{"formula": "Pb3ZrTi2O9", "sg": "P4/mmm", "case": "at 3 GPa", "xc": "DFT-r2SCAN", "volume [Å³ per atom]": 12.8}
{"formula": "MgCN2", "sg": "I-42d", "xc": "DFT (LDA)", "volume [Å³ per atom]": 13.2}